Q: What does r2SCAN give for Ga_Pt in PdPt₂ (I4/mmm) (substitution level 1/18)?
A: The density of states within about 0.4 eV of the Fermi energy is 1.289 states/eV per atom.

Q: What does WC give for Ba_La (16-fold site) in Zn₂Pd₅La₂ (P4/mmm) (substitution level 1/8)?
A: The density of states within about 0.4 eV of the Fermi energy is 0.424 states/eV per atom.

Task: estimate the HISS result for InCu₈Mg₃ (Cm).
Answer: density of states within about 0.4 eV of the Fermi energy 0.317 states/eV per atom

Task: estimate the LDA result for Zn substituting for Ag in Hf2AgCu (P4mm) (1 in 8).
Answer: density of states within about 0.4 eV of the Fermi energy 0.519 states/eV per atom

Task: estimate the r2SCAN result for neutral Irᵢ in GaIr₄Y₄ (C2/m) (supercell of 27 atoms).
Answer: density of states within about 0.4 eV of the Fermi energy 0.525 states/eV per atom

Task: estimate the r2SCAN result for Sn_Ga in AlGa₄Ir (I4/mcm) (substitution level 1/16) (remark: doubtful).
Answer: density of states within about 0.4 eV of the Fermi energy 0.319 states/eV per atom

Q: What does HSEsol give for Pb_Ag (site 3 of 4) in In₆Ag₄Au₅ (Cm) (substitution level 1/12)?
A: The density of states within about 0.4 eV of the Fermi energy is 0.303 states/eV per atom.

Task: estimate the optB86b-vdW result for ZrHf₂C₂ (R3̄m).
Answer: density of states within about 0.4 eV of the Fermi energy 0.501 states/eV per atom

Task: estimate the PBEsol result for Co substituting for Ge in Y5Ge3 (P63/mcm) (16.7% Co).
Answer: density of states within about 0.4 eV of the Fermi energy 0.772 states/eV per atom

Task: estimate the r2SCAN result for filled skutterudite Ru₄YP₁₂.
Answer: density of states within about 0.4 eV of the Fermi energy 0.185 states/eV per atom

Task: estimate the HSE06 result for neutral Ti_Al in AlMoWTi (F4̄3m) (supercell of 32 atoms).
Answer: density of states within about 0.4 eV of the Fermi energy 0.578 states/eV per atom

Q: What does optB88-vdW give for a neutral Al vacancy (7-fold site) in Sr3Zn2Al7 (C2/m) (36-atom cell)?
A: The density of states within about 0.4 eV of the Fermi energy is 0.391 states/eV per atom.

Q: What does PBEsol give for a neutral O interstitial in InAl5N4P2 (Cm) (36-atom cell)?
A: The density of states within about 0.4 eV of the Fermi energy is 0.083 states/eV per atom.

Task: estimate the HISS result for Ga₃CoTi₂ (P6₃/mmc).
Answer: density of states within about 0.4 eV of the Fermi energy 0.227 states/eV per atom, spin polarisation near the Fermi level -0.15 % and highest spin magnetic moment among all atomic sites 1.687 μ_B

Task: estimate the optB86b-vdW result for Ir₂Cr (P6̄2m).
Answer: density of states within about 0.4 eV of the Fermi energy 0.976 states/eV per atom

Q: What does HSE06 give for Ru_Ta in hexagonal Ta₂N (P3̄1m) (substitution level 1/18)?
A: The density of states within about 0.4 eV of the Fermi energy is 0.316 states/eV per atom.